First-principles data

At the LAK on r²SCAN geometries level, a Zn atom (neighbours O at 1.95, 2.03 and 2.09 Å; H at 1.53 Å; nearest metal Zn at 2.96 Å; 1.53 Å from the defect) at an O vacancy holding one H (charge -1; as H on metal; the missing O was bonded to 2 In and 1 Zn; nearest metals In at 1.6 Å, In at 1.8 Å, Zn at 2.2 Å, Zn at 2.6 Å and In at 3.4 Å) in InGaZnO4 in a low-density amorphous state at 5.24 g/cm³ (remark: such values missed their lab check; a learned potential made the glass; metals trap two of the electrons, and in HSE06 such forms are almost never as stable as charge +1) shows a quadrupole coupling C_Q of ⁶⁷Zn of -33.4 MHz and a field-gradient asymmetry η of 0.63.
At the r²SCAN level, a Zn atom (bonded to 3 O; 2.55 Å from the defect) at interstitial H (charge -1; as a hydroxyl; nearest metals Ga at 2.4 Å, Zn at 2.5 Å, In at 2.6 Å, Zn at 2.7 Å and Ga at 3.1 Å) in amorphous mixed oxide of indium, gallium and zinc in the atomic proportions 2:1:1 (remark: such values missed their lab check; a learned potential made the glass; metals trap two of the electrons, and in HSE06 such forms are almost never as stable as charge +1; includes a lasting rearrangement of the glass) shows a quadrupole coupling C_Q of ⁶⁷Zn of 33.0 MHz and a field-gradient asymmetry η of 0.60.
According to HSE06 on r²SCAN geometries, a Zn atom (bonded to 4 O; 2.56 Å from the defect) at interstitial H (charge -1; as a hydroxyl; nearest metals Zn at 2.4 Å, In at 2.5 Å, Zn at 2.6 Å, In at 2.6 Å and Zn at 2.8 Å) in non-crystalline In-Zn oxide of metal composition In:Zn = 1:3 (remark: such values missed their lab check; a learned potential made the glass; metals trap two of the electrons, and in HSE06 such forms are almost never as stable as charge +1; includes a lasting rearrangement of the glass) has a quadrupole coupling C_Q of ⁶⁷Zn of 15.1 MHz.
At the LAK on r²SCAN geometries level, a Zn atom (bonded to 4 O at 1.90 to 2.10 Å) in non-crystalline In-Zn oxide of metal composition In:Zn = 2:1 (quenched structure 2, no defects) (remark: such values missed their lab check; a learned potential made the glass) shows a quadrupole coupling C_Q of ⁶⁷Zn of 19.9 MHz.
At the r²SCAN level, a Zn atom (bonded to 4 O; 2.67 Å from the defect) at interstitial H (charge -1; as H on metal; nearest metals Zn at 1.6 Å, In at 2.1 Å, Zn at 2.6 Å, Zn at 2.7 Å and Zn at 3.1 Å) in amorphous mixed oxide of indium, gallium and zinc in the atomic proportions 3:1:2 (remark: such values missed their lab check; a learned potential made the glass; usually not the lowest form at this charge) shows a quadrupole coupling C_Q of ⁶⁷Zn of 33.8 MHz and a field-gradient asymmetry η of 0.06.
According to HSE06 on r²SCAN geometries, a Zn atom (bonded to 5 O; 3.31 Å from the defect) at an O vacancy (charge +2; the missing O was bonded to 1 In and 3 Ga; nearest metals Ga at 2.2 Å, In at 2.3 Å, Ga at 2.5 Å, Ga at 2.6 Å and Ga at 3.0 Å) in amorphous mixed oxide of indium, gallium and zinc in the atomic proportions 1:3:2 (remark: such values missed their lab check; a learned potential made the glass) has a quadrupole coupling C_Q of ⁶⁷Zn of -19.0 MHz.
According to r²SCAN with semicore states, a Zn atom (bonded to 5 O at 1.93 to 2.32 Å) in amorphous mixed oxide of indium, gallium and zinc in the atomic proportions 1:1:2 (quenched structure 6, no defects) (remark: such values missed their lab check; a learned potential made the glass) has a quadrupole coupling C_Q of ⁶⁷Zn of -24.2 MHz.
At the r²SCAN level, a Zn atom (bonded to 4 O at 1.95 to 1.99 Å) (the lower in coupling of 2 such) in amorphous mixed oxide of indium, gallium and zinc in the atomic proportions 1:1:4 (quenched structure 1, no defects) (remark: such values missed their lab check; a learned potential made the glass; the sign means little, as η is near 1) shows a quadrupole coupling C_Q of ⁶⁷Zn of -5.1 MHz and a field-gradient asymmetry η of 0.96.
At the HSE06 on r²SCAN geometries level, a Zn atom (bonded to 4 O at 1.90 to 2.04 Å) in amorphous In-Ga-Zn oxide (In:Ga:Zn = 4:2:3) (defect-free, quenched sample 6) (remark: such values missed their lab check; a learned potential made the glass) shows a quadrupole coupling C_Q of ⁶⁷Zn of 19.3 MHz.
According to r²SCAN, a Zn atom (bonded to 4 O; 3.46 Å from the defect) at an O vacancy (charge 0; the missing O was bonded to 1 Ga and 3 Zn; nearest metals Zn at 1.5 Å, Ga at 1.7 Å, Zn at 2.0 Å, Zn at 3.1 Å and Zn at 3.2 Å) in amorphous Ga-Zn oxide (Ga:Zn = 1:2) (remark: such values missed their lab check; a learned potential made the glass) has a quadrupole coupling C_Q of ⁶⁷Zn of 17.6 MHz and a field-gradient asymmetry η of 0.54.
At the LAK on r²SCAN geometries level, a Zn atom (bonded to 5 O at 2.04 to 2.46 Å) in amorphous In-Zn oxide (In:Zn = 5:1) (defect-free, quenched sample 2) (remark: such values missed their lab check; a learned potential made the glass) shows a quadrupole coupling C_Q of ⁶⁷Zn of 19.7 MHz.
At the LAK on r²SCAN geometries level, a Zn atom (neighbours O at 1.95, 1.98 and 2.08 Å; H at 1.75 Å; nearest metal Zn at 2.80 Å; 1.75 Å from the defect) at interstitial H (charge -1; as H on metal; nearest metals Zn at 1.7 Å, Zn at 1.8 Å, Zn at 2.7 Å, Zn at 3.1 Å and Zn at 3.2 Å) in amorphous In-Ga-Zn oxide (In:Ga:Zn = 5:1:6) (remark: such values missed their lab check; a learned potential made the glass; usually not the lowest form at this charge) shows a quadrupole coupling C_Q of ⁶⁷Zn of 29.3 MHz and a field-gradient asymmetry η of 0.39.